Computed values

half-Heusler NbRuSb [F-43m] by r2SCAN meta-GGA -> density 8.96 g/cm³, cohesive energy 5.62 eV/atom
rhombohedral Cu2MnHfS4 [R-3m] by r²SCAN+rVV10 -> density 5.69 g/cm³, energy above competing phases 122 meV/atom, cohesive energy 4.76 eV/atom, states at Fermi level 0.26 per eV per atom
triclinic Ag4WTe4 [P1] by r²SCAN+rVV10 -> density 8.57 g/cm³, energy above competing phases 178 meV/atom, cohesive energy 3.37 eV/atom, states at Fermi level 0.16 per eV per atom
monoclinic InTaO2 [P21/c] by r2SCAN meta-GGA -> density 8.75 g/cm³, energy above competing phases 74 meV/atom, cohesive energy 6.10 eV/atom, states at Fermi level 0.27 per eV per atom
orthorhombic bismuth orthoniobate (BiNbO4) [Imm2] by r2SCAN meta-GGA -> density 6.19 g/cm³, energy above competing phases 114 meV/atom, cohesive energy 5.54 eV/atom; vs lab value: BiNbO4 (phase not stated): density 7.297 g/cm³ (from XRD lattice parameters)
Fe3PdN [Pm-3m] by r2SCAN meta-GGA -> density 8.41 g/cm³, energy above competing phases -31 meV/atom, cohesive energy 4.73 eV/atom, states at Fermi level 0.66 per eV per atom
MgBeO2 [Pca21] by r2SCAN meta-GGA -> density 3.23 g/cm³, cohesive energy 5.70 eV/atom
orthorhombic SrMg3In [Pmma] by r2SCAN meta-GGA -> density 3.31 g/cm³, energy above competing phases 3 meV/atom, cohesive energy 2.12 eV/atom, states at Fermi level 0.34 per eV per atom
tetragonal Bi3O2SeSCl [I4mm] by r²SCAN+rVV10 -> density 7.78 g/cm³, energy above competing phases 16 meV/atom, cohesive energy 3.59 eV/atom
monoclinic Cr2SnTe5 [P21/m] by r²SCAN+rVV10 -> density 6.32 g/cm³, energy above competing phases 46 meV/atom, cohesive energy 3.25 eV/atom, states at Fermi level 0.41 per eV per atom
cubic Mn2MoO4 [Fd-3m] by r²SCAN+U -> density 5.27 g/cm³, energy above competing phases 126 meV/atom
monoclinic Y2MnBBi [C2/m] by r²SCAN+rVV10 -> density 7.12 g/cm³, energy above competing phases 116 meV/atom, cohesive energy 4.78 eV/atom, states at Fermi level 0.46 per eV per atom
orthorhombic Rb2SrBeH6 [Cmc21] by r2SCAN meta-GGA -> density 2.37 g/cm³, energy above competing phases 98 meV/atom, cohesive energy 2.47 eV/atom
monoclinic V3Si4O10F2 [C2/m] by r²SCAN+rVV10 -> density 3.40 g/cm³, energy above competing phases 7 meV/atom, cohesive energy 6.29 eV/atom
trigonal CsKCoH3 [P3m1] by r2SCAN meta-GGA -> density 2.45 g/cm³, energy above competing phases 105 meV/atom, states at Fermi level 0.25 per eV per atom
tetragonal Ir3Pt2P2 [I41/amd] by r²SCAN+rVV10 -> density 16.84 g/cm³, energy above competing phases 3 meV/atom, cohesive energy 6.43 eV/atom, states at Fermi level 0.30 per eV per atom
orthorhombic trisilicon tetranitride (Si3N4) [Pmn21] by r2SCAN meta-GGA -> density 3.22 g/cm³, energy above competing phases 131 meV/atom, cohesive energy 5.89 eV/atom; vs lab value: Si3N4 (hexagonal): cohesive energy 5.93 eV per atom (atomization energy from thermochemical data at 298 K); Si3N4 (β, P63/m): density 3.192 g/cm³ (single crystal, flotation)
Rb2PbAc6SnTe6 [Fm-3m] by r²SCAN+rVV10 -> density 6.89 g/cm³, energy above competing phases 30 meV/atom, cohesive energy 4.43 eV/atom, states at Fermi level 0.04 per eV per atom
Nb2MoO6 [P21/c] by r2SCAN meta-GGA -> density 6.01 g/cm³, cohesive energy 6.50 eV/atom
rhombohedral MgSi2C2O [R3m] by r2SCAN meta-GGA -> density 3.27 g/cm³, energy above competing phases 73 meV/atom, cohesive energy 5.97 eV/atom
monoclinic Zr4IrSi4 [C2/m] by r2SCAN meta-GGA -> density 7.14 g/cm³, energy above competing phases 31 meV/atom, cohesive energy 6.42 eV/atom, states at Fermi level 0.51 per eV per atom
tetragonal Sr2Cu2IrO5 [I4/mmm] by r2SCAN meta-GGA -> density 7.38 g/cm³, cohesive energy 4.90 eV/atom, states at Fermi level 0.226 per eV per atom
orthorhombic titanium(IV) fluoride (TiF4) [Fdd2] by r²SCAN+rVV10 -> density 3.39 g/cm³, cohesive energy 5.33 eV/atom; vs lab value: TiF4 (Pnma): density 2.798 g/cm³ (293.7 K), cohesive energy 5.06 eV per atom (heats of formation)
orthorhombic BaCo4N2 [Cmmm] by r2SCAN meta-GGA -> density 7.63 g/cm³, energy above competing phases 199 meV/atom, cohesive energy 4.45 eV/atom, states at Fermi level 0.56 per eV per atom
orthorhombic NiCuAuSe [Immm] by r²SCAN+rVV10 -> density 10.69 g/cm³, energy above competing phases 160 meV/atom, cohesive energy 3.94 eV/atom, states at Fermi level 0.23 per eV per atom
triclinic CrVF8 [P-1] by r²SCAN+U+rVV10 -> density 3.32 g/cm³, energy above competing phases 6 meV/atom
monoclinic Zr2WSe7 [P21/m] by r²SCAN+rVV10 -> density 6.89 g/cm³, energy above competing phases 59 meV/atom, cohesive energy 5.02 eV/atom, states at Fermi level 0.12 per eV per atom
trigonal AlSnTaO6 [P312] by r²SCAN+rVV10 -> density 7.42 g/cm³, energy above competing phases 85 meV/atom, cohesive energy 6.37 eV/atom
hexagonal Ni2TeS [P-6m2] by r²SCAN+rVV10 -> density 6.96 g/cm³, energy above competing phases 139 meV/atom, cohesive energy 4.08 eV/atom, states at Fermi level 0.11 per eV per atom
LiAgFeNbO5 [Cmc21] by r2SCAN meta-GGA -> density 5.22 g/cm³, energy above competing phases 58 meV/atom, cohesive energy 5.30 eV/atom
BaNi2HfO6 [Pm] by r²SCAN+U -> density 6.92 g/cm³, energy above competing phases 253 meV/atom, states at Fermi level 0.09 per eV per atom
W4CrFePtCu [Pbcm] by r2SCAN meta-GGA -> density 15.67 g/cm³, energy above competing phases 90 meV/atom, cohesive energy 6.23 eV/atom, states at Fermi level 0.50 per eV per atom